DFT results

* Ca3Ag2Zn (P4/mmm), (101) surface, 10.3 Å film: r2SCAN+SOC (remark: doubtful: it includes the strain energy of another functional's geometry) surface energy 0.84 J/m2
* BaCdOS (P63mc), (11-20) surface, 10.4 Å film: DFT-r2SCAN surface energy 0.58 J/m2
* Cu6Au5Ni (Cmmm, no. 65), (0 1 0)-oriented surface, t_film = 5.8 Å: DFT-r2SCAN surface energy 1.28 J/m2
* NbAuAl (P-6m2), (11-20) surface, 6.6 Å film: DFT-HSE06 (remark: doubtful: it includes the strain energy of another functional's geometry) surface energy 1.86 J/m2